With HSE06, on the structure from r2SCAN+rVV10, we obtain for YAgS2 in R-3m an electronic permittivity in HSE06 of 6.46.
With HSE06, on the structure from r2SCANh, we obtain for MgS in F-43m an electronic permittivity in HSE06 of 3.74. Experiment gives MgS (rock-salt, Fm-3m) an electronic permittivity of 5.11.
With HSE06, on the structure from r2SCAN+rVV10, we obtain for CsSrTeCl in P4/nmm an electronic permittivity in HSE06 of 3.71.
Calculations on rock-salt MgSe with HSE06, on the structure from r2SCAN+rVV10 yield an electronic permittivity in HSE06 of 5.88. In experiments on it, the electronic permittivity is 5.95 (rock-salt).